When the reaction O-Zr(NEtMe)3* + H2O → O-Zr(NEtMe)2(OH)* + HNEtMe (co-reactant's ligand exchange; following O-H* + Zr(NEtMe)4 → O-Zr(NEtMe)3* + HNEtMe; the grafted Zr is bonded to two O of the surface) on m-ZrO2(-111) surface hydroxylated with 4.5 bridge-bonded OH per nm² (surface supercell of 1.33 nm²) is calculated with transition-state theory on HSE06-D3(BJ)//r²SCAN+rVV10 (remark: r2SCAN+rVV10 missed its lab check on barriers; the barrier may be largely the molecule's release from another site), the log10 k (s⁻¹) for barrier crossing from the adsorbed state, 400 °C is 5.6.
We ran r²SCAN+rVV10 on rescaled rev-vdW-DF2 geometries on subsurface interstitial N under the Cu(111) surface (2.0 N atoms/nm², most stable site 2.15 to 4.3 Å deep) (remark: the same calculation in rev-vdW-DF2 missed its lab check on pure metals) and found that its incorporation energy of N with μ_N = E(NH3) − 3/2 E(H2) (gas-phase molecules, negative when exothermic) is 2.92 eV and its relative energy (on-surface nitrogen taken as zero) is 0.65 eV.